DFT results

YTi3N4 (space group #221) by PW91 (remark: doubtful: it includes the strain energy of another functional's geometry) → ΔH_mix relative to YN (Fm-3m) and TiN (Fm-3m) 228.0 meV atom⁻¹